Relaxed structures from a DFT study of a Ga vacancy near the interface of Al2O3 on In0.5Ga0.5As(110)

They can include metastable forms and reference structures, such as a clean host or a free molecule. Learned potentials proposed many of the starting structures, and made any amorphous part.

A periodic cell (Al60As54Ga29H4In24O90, charge +2, net moment 1 μB), relaxed in r2SCAN:
261
Lattice="11.849 0 0 0 12.4576 0 0.4713 -0.3127 30.4117" pbc="T T T"
As 1.578 4.025 0.159
As 1.56 8.131 0.209
As 7.338 8.215 0.17
As 1.532 12.303 0.349
As 7.816 4.09 0.414
Ga 3.025 6.086 0.497
Ga 9.068 1.861 0.624
Ga 8.882 6.414 0.655
Ga 8.901 10.011 0.715
As 7.7 12.248 0.798
Ga 2.635 1.966 0.89
Ga 2.664 10.191 0.858
H 8.481 12.262 2.095
In 0.153 4.04 2.368
In 6.015 8.115 2.448
In 6.066 4.062 2.455
In 0.212 8.132 2.455
In 0.093 12.252 2.533
As 4.389 2.018 2.608
As 4.387 6.065 2.58
As 10.38 6.115 2.582
As 4.358 10.153 2.631
As 10.428 1.939 2.656
As 10.375 10.145 2.671
In 5.785 12.305 2.682
As 1.636 4.008 4.584
As 7.588 3.99 4.613
Ga 8.961 6.071 4.638
As 1.688 8.109 4.634
As 7.559 8.121 4.6
As 1.675 12.287 4.643
Ga 3.005 1.944 4.686
Ga 8.926 1.906 4.661
Ga 3.071 6.042 4.657
Ga 3.014 10.197 4.71
Ga 8.914 10.193 4.673
As 7.531 12.285 4.682
In 5.992 3.966 6.703
In 11.889 3.963 6.661
As 4.383 6.028 6.75
As 10.297 6.039 6.731
In 5.978 8.104 6.694
In 11.889 8.117 6.664
As 10.293 10.199 6.735
In 11.894 12.275 6.684
As 4.371 1.904 6.764
As 10.288 1.884 6.753
As 4.39 10.19 6.765
In 5.967 12.282 6.781
Ga 2.976 1.892 8.807
Ga 8.933 1.879 8.839
As 7.575 3.947 8.818
As 1.6 3.953 8.792
Ga 2.979 6.026 8.776
Ga 8.931 6.026 8.796
As 1.614 8.105 8.776
As 7.578 8.1 8.79
Ga 2.989 10.175 8.793
Ga 8.932 10.179 8.797
As 1.63 12.26 8.781
As 7.573 12.259 8.867
As 4.376 6.008 10.824
In 11.855 8.075 10.839
In 11.875 12.247 10.838
As 4.361 1.876 10.892
In 5.965 3.934 10.88
In 11.856 3.935 10.877
As 10.248 6.001 10.912
In 5.982 8.069 10.859
As 4.391 10.14 10.851
As 10.261 10.173 10.898
In 5.941 12.254 10.913
As 10.254 1.853 10.977
As 1.773 12.203 12.828
Ga 3.001 1.907 12.944
As 1.643 3.955 12.945
Ga 3.056 5.989 12.877
As 1.613 8.024 12.912
Ga 3.024 10.053 12.878
Ga 8.813 10.149 12.904
Ga 8.864 5.985 12.972
As 7.5 8.064 13.011
Ga 8.866 1.905 13.056
As 7.463 3.932 13.066
As 7.488 12.264 13.1
In 11.907 12.216 14.72
In 5.551 12.184 14.85
In 11.751 8.003 14.895
As 10.296 10.169 14.859
As 10.443 1.849 15.041
As 10.212 5.918 15.032
As 4.346 5.998 14.995
As 4.278 9.96 15.046
In 11.978 3.994 15.065
As 4.231 1.928 15.193
In 5.968 3.902 15.25
In 6.048 7.977 15.206
Ga 2.608 6.363 16.688
Ga 2.599 9.907 16.849
As 8.985 10.513 16.863
As 1.481 12.211 16.97
Ga 2.653 2.067 17.112
As 7.952 3.543 17.149
Ga 8.97 5.839 17.188
As 1 8.11 17.17
As 1.457 4.256 17.319
As 7.577 7.856 17.327
Ga 9.932 1.931 17.438
H 3.444 9.644 18.213
O 10.369 10.18 18.195
O 3.604 6.747 18.262
H 7.31 3.554 18.52
Al 11.39 11.625 18.508
O 10.973 2.986 18.566
O 10.485 0.633 18.852
O 3.365 1.573 18.876
O 10 5.622 18.929
O 5.074 4.223 19.076
Al 11.458 4.62 19.23
Al 2.179 0.21 19.364
Al 3.92 5.467 19.412
Al 3.928 8.075 19.413
O 5.299 9.203 19.508
O 5.892 11.984 19.47
Al 7.125 8.681 19.684
O 0.795 11.276 19.698
Al 9.862 9.381 19.755
O 8.04 10.192 19.783
Al 4.115 2.821 19.937
O 8.886 7.93 19.9
Al 11.181 1.925 20.058
O 2.875 4.232 20.177
Al 4.919 10.802 20.207
O 3.199 11.357 20.216
O 1.119 1.413 20.3
Al 9.043 6.27 20.29
O 2.342 8.46 20.288
O 5.99 2.425 20.354
Al 6.33 4.158 20.361
O 0.768 5.795 20.378
O 4.605 6.745 20.441
O 7.412 5.568 20.521
Al 1.886 10.176 20.498
Al 6.315 0.736 20.566
O 11.411 8.691 20.631
O 11.115 3.716 20.804
Al 0.86 7.503 20.868
O 10.161 10.809 20.886
O 8.019 0.553 21.055
Al 8.475 11.285 21.06
O 6.798 8.119 21.428
Al 1.768 4.717 21.466
O 10.505 1.276 21.648
O 3.656 2.237 21.613
Al 5.977 6.507 21.563
Al 1.974 1.87 21.78
O 5.466 4.671 21.822
O 9.93 6.095 21.863
O 5.3 0.434 21.951
Al 11.279 10.051 22.015
O 5.091 10.303 21.975
O 1.262 10.07 22.144
Al 10.345 4.364 22.24
Al 8.729 1.58 22.311
O 1.284 3.299 22.482
O 8.914 3.37 22.591
Al 6.552 9.431 22.598
O 7.847 10.67 22.587
O 2.719 5.518 22.709
O 0.665 7.184 22.69
Al 11.484 0.535 22.929
O 1.478 0.572 22.894
Al 5.027 2.023 22.874
Al 10.728 7.264 23.034
Al 4.773 11.674 23.105
O 6.815 2.164 23.224
O 5.259 6.692 23.155
O 10.51 8.984 23.214
Al 4.446 5.092 23.324
O 11.113 11.369 23.342
O 11.315 4.552 23.684
Al 1.987 9.717 23.702
O 9.004 0.595 23.804
Al 2.046 6.683 23.916
O 2.948 8.26 23.852
O 4.482 3.438 24.012
Al 7.695 3.482 23.995
O 4.21 0.794 24.108
O 3.222 10.98 24.087
O 11.361 1.732 24.229
Al 0.649 3.142 24.229
O 6.154 8.829 24.198
O 6.152 11.66 24.176
Al 7.916 11.63 24.257
Al 2.427 0.605 24.423
Al 4.59 7.724 24.401
O 10.196 6.79 24.636
Al 10.73 10.157 24.627
O 6.904 4.814 24.66
O 2.181 2.3 24.877
O 3.68 6.069 24.904
O 0.745 9.781 24.927
O 8.884 10.366 25.032
Al 9.828 1.552 25.08
O 8.869 3.02 25.293
Al 11.321 5.416 25.268
O 0.987 6.466 25.399
Al 5.695 0.299 25.514
Al 3.791 2.829 25.523
O 12.176 3.892 25.824
O 7.47 0.239 25.925
Al 6.588 8.562 25.909
Al 3.264 10.987 25.929
O 2.137 -0.12 26.013
O 7.568 7.064 26.052
O 4.855 8.223 26.144
Al 9.322 7.076 26.164
Al 6.883 5.377 26.295
O 4.971 1.737 26.366
O 10.797 10.304 26.42
O 4.862 11.386 26.386
Al 3.835 5.641 26.638
O 3.06 4.008 26.703
O 10.131 1.461 26.781
O 10.261 5.689 26.752
O 2.527 9.701 26.846
Al 0.665 9.938 26.792
Al 9.003 10.111 26.833
O 7.134 9.842 26.991
Al 8.989 3.084 27.104
O 5.419 5.487 27.113
Al 1.385 3.693 27.234
Al 1.227 6.837 27.168
O 9.459 8.383 27.332
O 7.774 4.359 27.466
O 2.943 6.969 27.453
Al 3.765 8.565 27.538
O 12.171 8.279 27.61
Al 7.859 0.319 27.657
Al 1.783 0.36 27.776
O 0.961 2 27.765
Al 5.746 10.702 27.808
O 0.527 11.501 27.93
O 0.784 5.276 27.951
O 9.082 11.519 27.97
O 8.004 1.989 28.129
Al 4.93 1.261 28.168
Al 11.1 1.88 28.196
O 6.232 -0.111 28.332
O 10.401 3.517 28.273
Al 10.889 5.213 28.345
O 3.372 0.589 28.355
O 4.721 9.553 28.572
Al 10.687 8.253 28.654
Al 6.976 3.346 28.808
Al 10.743 11.501 28.767
O 5.44 2.648 29.021
O 10.526 6.591 29.368
O 10.694 0.741 29.461
O 10.583 9.835 29.492
H 4.562 5.787 29.761

A periodic cell (Al60As54Ga29H4In24O90, net moment 1 μB), relaxed in r2SCAN:
261
Lattice="11.849 0 0 0 12.4576 0 0.4713 -0.3127 30.4117" pbc="T T T"
As 1.558 4.03 0.17
As 1.552 8.14 0.212
As 7.346 8.223 0.158
As 7.815 4.102 0.407
As 1.529 12.305 0.355
Ga 3.01 6.089 0.497
Ga 9.075 1.869 0.615
Ga 8.887 6.424 0.652
Ga 8.912 10.022 0.695
As 7.705 12.255 0.782
Ga 2.634 1.97 0.878
Ga 2.653 10.197 0.878
H 8.478 12.269 2.084
In 0.15 4.041 2.388
In 6.015 8.117 2.441
In 6.059 4.066 2.456
In 0.206 8.135 2.464
In 0.09 12.259 2.544
As 4.376 2.023 2.606
As 4.377 6.07 2.577
As 10.373 6.117 2.586
As 4.351 10.154 2.638
As 10.419 1.943 2.657
As 10.368 10.151 2.661
In 5.777 12.31 2.661
As 1.621 4.009 4.601
As 7.568 3.988 4.619
Ga 8.944 6.07 4.646
As 1.669 8.107 4.646
As 7.54 8.122 4.6
Ga 2.993 1.944 4.699
Ga 8.911 1.904 4.664
Ga 3.061 6.043 4.665
Ga 3.001 10.194 4.725
Ga 8.9 10.194 4.663
As 1.657 12.286 4.66
As 7.513 12.284 4.66
In 5.972 3.959 6.724
In 11.863 3.962 6.683
As 10.263 6.034 6.741
In 5.964 8.099 6.711
In 11.863 8.108 6.685
As 10.268 10.194 6.722
In 11.87 12.274 6.711
As 4.346 1.899 6.777
As 10.259 1.884 6.754
As 4.364 6.025 6.757
As 4.369 10.182 6.773
In 5.946 12.278 6.764
Ga 2.937 1.891 8.835
Ga 8.893 1.871 8.85
As 1.568 3.954 8.806
Ga 2.956 6.02 8.794
Ga 8.901 6.009 8.828
As 1.582 8.092 8.789
As 7.544 8.089 8.812
Ga 2.96 10.161 8.813
Ga 8.9 10.175 8.789
As 7.533 12.25 8.839
As 1.602 12.251 8.802
As 7.522 3.939 8.852
As 4.283 1.86 10.925
In 5.897 3.919 10.937
In 11.857 3.908 10.931
As 4.307 6.01 10.859
As 10.232 5.978 10.927
In 5.934 8.063 10.894
In 11.834 8.06 10.877
As 4.325 10.127 10.867
As 10.246 10.157 10.858
In 11.851 12.238 10.876
In 5.864 12.252 10.869
As 10.234 1.848 10.959
Ga 8.753 10.236 12.821
Ga 2.955 5.986 12.922
Ga 2.966 10.046 12.929
As 1.669 12.164 12.917
Ga 8.808 1.848 13.019
As 1.655 3.877 12.994
Ga 8.802 5.996 12.971
As 1.492 8.049 13.009
As 7.468 8.089 13.015
As 7.384 12.282 12.978
Ga 3.044 1.792 13.093
As 7.441 3.916 13.078
In 11.776 12.153 14.831
As 10.401 1.868 15.022
As 4.316 5.919 14.981
As 10.172 5.941 15.018
In 11.517 8.165 14.991
As 4.274 10.023 15.013
As 9.919 10.292 14.954
In 11.946 4.008 15.088
As 4.427 1.627 15.246
In 5.904 3.786 15.248
In 5.919 7.974 15.176
In 6.175 11.868 15.331
Ga 2.548 6.314 16.634
As 8.275 10.82 16.735
Ga 2.603 9.862 16.799
As 1.544 12.181 16.971
Ga 2.764 2.018 17.054
As 0.976 8.083 17.15
As 7.943 3.592 17.158
Ga 8.903 5.924 17.155
As 1.467 4.192 17.319
As 7.505 7.975 17.275
Ga 9.894 1.909 17.425
O 3.536 6.707 18.233
H 3.389 9.577 18.188
O 10.703 10.074 18.228
O 10.933 3.008 18.549
Al 11.486 11.568 18.517
H 7.336 3.582 18.551
O 10.579 0.612 18.814
O 3.399 1.587 18.86
O 9.993 5.723 18.948
O 5.08 4.197 19.065
Al 11.386 4.631 19.249
O 5.697 12.256 19.338
Al 2.271 0.187 19.358
Al 3.903 5.436 19.366
Al 3.878 8.05 19.36
O 5.224 9.16 19.439
Al 10.214 9.229 19.614
Al 7.051 8.71 19.662
O 0.859 11.32 19.805
Al 4.147 2.803 19.931
O 8.878 8.111 19.872
Al 11.253 1.905 19.973
O 7.3 10.377 20.098
Al 5.143 10.816 20.112
O 2.895 4.208 20.188
O 3.308 11.332 20.199
O 1.177 1.451 20.255
Al 6.356 4.198 20.329
Al 9.007 6.403 20.266
O 2.358 8.441 20.316
O 0.757 5.749 20.398
O 4.588 6.713 20.395
Al 6.359 0.777 20.537
O 6.067 2.481 20.454
O 7.406 5.627 20.471
Al 1.989 10.195 20.53
O 11.471 8.568 20.706
O 10.995 3.693 20.812
O 10.05 10.607 20.821
Al 0.947 7.442 20.915
O 8.073 0.509 21.047
Al 8.427 11.189 21.086
O 6.794 8.074 21.402
Al 1.776 4.692 21.459
Al 5.955 6.508 21.53
O 10.658 1.201 21.593
O 3.665 2.211 21.598
Al 1.981 1.874 21.753
O 5.5 4.681 21.82
O 9.854 6.107 21.863
O 5.152 10.347 21.942
O 5.429 0.496 21.989
Al 11.273 10.01 21.987
O 1.273 10.049 22.149
Al 8.998 1.465 22.187
Al 10.197 4.345 22.232
O 1.266 3.29 22.477
Al 6.59 9.436 22.525
O 8.773 3.215 22.58
O 2.712 5.537 22.678
O 0.665 7.126 22.717
O 7.93 10.617 22.668
Al 11.569 0.488 22.933
O 1.517 0.57 22.882
Al 4.962 2.03 22.905
Al 10.725 7.249 23.014
O 5.243 6.706 23.126
Al 4.833 11.69 23.085
O 10.539 8.964 23.226
Al 4.424 5.122 23.279
O 11.108 11.34 23.288
O 9.022 0.581 23.737
O 11.197 4.489 23.674
Al 2.022 9.742 23.704
O 2.948 8.264 23.832
O 6.511 2.006 23.898
Al 2.054 6.685 23.917
O 4.371 3.494 23.965
O 4.164 0.806 24.053
Al 7.639 3.337 24.1
O 6.175 8.84 24.142
O 3.277 10.97 24.075
O 11.349 1.676 24.227
Al 0.596 3.122 24.212
Al 7.955 11.597 24.235
O 6.206 11.706 24.172
Al 2.433 0.635 24.421
Al 4.603 7.759 24.358
O 6.979 4.801 24.635
O 10.198 6.784 24.624
Al 10.767 10.146 24.62
O 2.149 2.318 24.89
O 3.674 6.098 24.882
O 0.766 9.802 24.915
O 8.945 10.372 25.043
Al 9.798 1.475 25.099
Al 11.298 5.409 25.241
Al 5.893 0.646 25.263
O 8.915 2.989 25.308
O 0.982 6.455 25.388
Al 3.763 2.893 25.504
O 12.158 3.899 25.8
O 7.619 0.321 25.893
Al 6.618 8.591 25.852
Al 3.375 11.065 25.904
O 2.156 -0.108 25.994
O 7.586 7.084 26.029
O 4.886 8.244 26.097
Al 9.336 7.088 26.153
O 4.98 1.838 26.319
Al 6.912 5.385 26.258
O 4.946 11.553 26.33
O 10.846 10.328 26.425
Al 3.853 5.683 26.611
O 3.049 4.064 26.687
O 10.263 5.694 26.747
O 10.189 1.452 26.791
O 2.586 9.766 26.797
Al 0.724 9.982 26.77
Al 9.045 10.124 26.831
O 7.175 9.869 26.935
Al 9.039 3.1 27.105
O 5.44 5.5 27.064
Al 1.25 6.856 27.142
Al 1.383 3.718 27.199
O 9.499 8.394 27.319
O 7.798 4.365 27.444
O 2.967 7.02 27.425
Al 3.805 8.619 27.484
Al 7.915 0.343 27.644
O 12.221 8.311 27.593
Al 1.821 0.386 27.746
Al 5.786 10.783 27.7
O 0.995 2.027 27.757
O 0.802 5.298 27.932
O 0.571 11.53 27.93
O 9.119 11.527 27.973
Al 4.967 1.26 28.084
O 8.066 2.009 28.139
Al 11.14 1.89 28.204
O 6.3 -0.073 28.314
O 3.402 0.615 28.34
O 10.444 3.533 28.273
Al 10.913 5.237 28.336
O 4.776 9.621 28.483
Al 10.736 8.275 28.636
Al 7 3.349 28.783
Al 10.783 11.515 28.756
O 5.469 2.642 28.967
O 10.555 6.617 29.356
O 10.729 0.751 29.468
O 10.616 9.848 29.484
H 4.537 5.785 29.75

A periodic cell (Al60As54Ga29H4In24O90, net moment 1 μB), relaxed in r2SCAN:
261
Lattice="11.849 0 0 0 12.4576 0 0.4713 -0.3127 30.4117" pbc="T T T"
As 1.624 4.108 0.161
As 1.611 8.22 0.203
As 7.359 8.27 0.173
As 1.609 12.402 0.33
As 7.823 4.161 0.428
Ga 3.068 6.17 0.497
Ga 9.077 1.916 0.633
Ga 8.905 6.47 0.655
Ga 8.934 10.049 0.709
As 7.724 12.295 0.803
Ga 2.718 2.065 0.877
Ga 2.715 10.278 0.86
H 8.523 12.308 2.089
In 0.197 4.111 2.37
In 6.1 4.149 2.48
In 0.256 8.21 2.452
In 6.048 8.192 2.461
In 0.144 12.337 2.513
As 10.462 2.012 2.649
As 4.433 2.099 2.624
As 4.415 6.147 2.587
As 10.421 6.19 2.573
As 4.391 10.234 2.647
As 10.417 10.226 2.653
In 5.826 12.382 2.699
As 1.662 4.088 4.592
As 7.636 4.073 4.615
Ga 9.006 6.157 4.645
As 1.712 8.193 4.644
As 7.597 8.206 4.603
As 1.701 12.367 4.645
Ga 3.036 2.025 4.698
Ga 8.972 1.983 4.67
Ga 3.097 6.125 4.665
Ga 3.046 10.278 4.732
Ga 8.96 10.278 4.668
As 7.569 12.366 4.692
In 6.03 4.051 6.701
In 11.919 4.051 6.682
As 4.416 6.112 6.744
As 10.328 6.131 6.742
In 6.013 8.189 6.707
In 11.921 8.209 6.691
As 10.317 10.287 6.731
In 11.929 12.358 6.706
As 4.402 1.989 6.767
As 10.32 1.968 6.76
As 4.423 10.275 6.784
In 6.002 12.369 6.804
Ga 3.004 1.975 8.823
As 1.632 4.043 8.799
As 7.606 4.038 8.803
Ga 3.013 6.118 8.78
Ga 8.965 6.124 8.827
As 1.649 8.195 8.793
As 7.596 8.19 8.805
Ga 3.031 10.261 8.838
Ga 8.947 10.278 8.8
As 1.664 12.341 8.798
Ga 8.961 1.958 8.858
As 7.58 12.353 8.894
In 5.962 4.014 10.845
As 4.38 6.11 10.829
As 4.352 1.952 10.907
In 11.876 4.023 10.888
As 10.3 6.113 10.93
In 6.009 8.165 10.901
In 11.907 8.212 10.885
As 4.42 10.241 10.902
As 10.275 10.266 10.868
In 11.908 12.315 10.869
In 5.969 -0.102 10.986
As 10.294 1.935 10.969
Ga 2.966 6.146 12.84
As 1.657 4.039 12.947
As 1.706 12.265 12.926
Ga 2.97 1.937 12.974
As 7.508 3.975 12.964
Ga 8.87 6.041 12.984
As 1.608 8.218 12.996
As 7.595 8.164 12.995
Ga 3.12 10.225 13.002
Ga 8.976 10.281 12.985
As 7.515 -0.127 13.113
Ga 8.907 1.911 13.067
In 11.762 12.095 14.799
In 5.75 4.036 14.921
As 4.269 6.163 14.909
In 11.623 8.31 14.947
As 10.294 6.01 15.017
As 4.246 1.921 15.128
As 10.474 1.897 15.063
In 11.995 4.011 15.075
In 6.011 8.138 15.085
As 4.525 10.302 15.138
As 9.96 10.273 15.169
In 6.16 0.08 15.41
Ga 2.563 6.337 16.666
Ga 2.752 9.871 16.804
As 7.495 3.677 16.893
As 1.593 12.151 16.964
Ga 2.714 1.994 17.079
Ga 9.021 5.694 17.088
As 1.06 8.146 17.134
As 7.181 7.33 17.346
As 1.459 4.176 17.352
Ga 9.872 1.564 17.453
As 7.435 1.31 17.616
H 6.591 4.194 17.968
H 3.514 9.487 18.225
O 10.705 9.941 18.229
O 3.59 6.659 18.25
O 10.816 2.825 18.54
Al 11.53 11.385 18.516
O 10.666 0.422 18.838
O 3.461 1.486 18.887
O 9.942 5.467 18.854
O 5.026 4.126 19.172
Al 11.379 4.449 19.177
Al 2.239 0.14 19.353
Al 3.856 5.39 19.422
Al 3.921 8.015 19.376
O 8.116 9.998 19.444
Al 7.172 8.529 19.599
O 5.334 9.11 19.553
Al 9.89 9.296 19.6
O 8.907 7.794 19.795
O 0.913 11.262 19.786
O 6.319 11.664 19.925
Al 11.252 1.766 19.967
Al 4.063 2.751 19.995
O 2.829 4.16 20.228
Al 9.034 6.155 20.235
O 3.322 11.287 20.21
O 1.191 1.4 20.256
O 2.356 8.396 20.311
Al 4.989 10.662 20.341
Al 6.295 4.098 20.433
O 0.722 5.725 20.385
O 4.585 6.665 20.426
O 7.401 5.464 20.492
O 5.971 2.394 20.558
Al 1.971 10.128 20.555
Al 6.4 0.731 20.693
O 11.373 8.577 20.685
Al 8.259 11.192 20.709
O 11.034 3.615 20.787
Al 0.851 7.438 20.861
O 10.009 10.694 20.85
O 8.129 0.55 21.038
O 6.829 8.008 21.375
Al 1.697 4.667 21.495
O 10.714 1.167 21.63
O 3.593 2.16 21.647
Al 5.95 6.445 21.551
Al 1.907 1.83 21.802
O 9.869 5.986 21.843
O 5.473 4.644 21.893
Al 11.203 9.982 21.938
O 5.332 0.419 22.034
O 5.039 10.214 22.098
Al 9.058 1.431 22.193
Al 10.243 4.253 22.232
O 1.252 10.013 22.159
O 7.764 10.536 22.347
O 1.209 3.247 22.529
Al 6.514 9.283 22.543
O 8.789 3.172 22.579
O 2.681 5.494 22.701
O 0.631 7.091 22.689
O 1.468 0.533 22.944
Al 4.898 1.995 22.936
Al 11.521 0.439 23.031
Al 10.691 7.203 22.972
O 5.216 6.707 23.128
O 10.494 8.916 23.201
Al 4.826 11.644 23.221
Al 4.386 5.103 23.33
O 11.096 11.276 23.305
O 8.972 0.476 23.683
O 11.173 4.423 23.707
Al 2.004 9.713 23.715
O 2.927 8.232 23.847
O 6.506 2.006 23.867
Al 2.008 6.667 23.897
Al 8.004 11.41 23.899
O 4.333 3.458 23.993
O 4.149 0.774 24.109
Al 7.646 3.344 24.088
O 3.256 10.942 24.129
O 6.192 8.794 24.185
O 6.311 11.728 24.196
O 11.216 1.6 24.321
Al 0.511 3.029 24.284
Al 4.57 7.718 24.399
Al 2.412 0.588 24.464
O 6.951 4.792 24.631
O 10.174 6.74 24.597
Al 10.771 10.077 24.591
O 2.112 2.264 24.94
O 3.672 6.068 24.899
O 0.752 9.729 24.926
O 8.905 10.323 24.942
Al 6.071 0.726 25.247
Al 9.547 1.316 25.204
Al 11.282 5.377 25.243
O 8.873 2.967 25.324
O 0.961 6.433 25.381
Al 3.744 2.837 25.53
O 12.136 3.876 25.843
Al 6.605 8.555 25.897
O 2.116 -0.156 26.031
O 7.771 0.539 25.955
Al 3.369 11.051 25.966
O 7.574 7.052 26.051
Al 9.327 7.073 26.131
O 4.87 8.226 26.123
O 5.046 1.834 26.311
Al 6.897 5.355 26.266
O 4.967 11.492 26.318
O 10.814 10.354 26.372
Al 3.836 5.651 26.632
O 3.043 4.027 26.709
O 10.255 5.694 26.749
O 2.566 9.748 26.838
Al 0.697 9.982 26.769
Al 9.025 10.143 26.77
O 10.148 1.467 26.852
O 7.184 9.861 26.928
Al 9.038 3.09 27.131
O 5.428 5.482 27.078
Al 1.232 6.855 27.129
Al 1.372 3.705 27.231
O 9.492 8.407 27.271
O 2.95 7.001 27.427
O 7.785 4.35 27.456
Al 3.789 8.604 27.516
O 12.193 8.309 27.583
Al 7.957 0.385 27.718
Al 5.798 10.769 27.698
Al 1.804 0.365 27.789
O 0.987 2.014 27.804
O 0.795 5.306 27.94
O 0.54 11.506 27.951
O 9.116 11.514 27.967
Al 4.991 1.253 28.066
Al 11.128 1.895 28.235
O 6.321 -0.077 28.292
O 3.422 0.602 28.278
O 8.097 2.035 28.261
O 10.447 3.546 28.307
Al 10.906 5.246 28.339
O 4.79 9.607 28.495
Al 10.701 8.284 28.612
Al 6.994 3.364 28.821
Al 10.762 11.516 28.776
O 5.47 2.626 28.984
O 10.54 6.634 29.349
O 10.723 0.748 29.497
O 10.605 9.845 29.486
H 4.606 5.864 29.759
